According to RPBE on rescaled r2SCAN geometries, an unsupported (111) film with a thickness of 1.32 nm, made of Rh (Fm-3m) (d = 6 ML, current parallel to [1-21], T = 300 K) (remark: not checked against measurements; functionals differ widely on its moments) has a ballistic conductance per width of 30.9 G₀/nm, a ballistic conductance per cross-sectional area of 1.79 ×10¹⁵ S/m², a ratio to the bulk's ballistic conductance per area of 0.795 and a ratio to the bulk's conductivity (at the same constant relaxation time) of 0.631.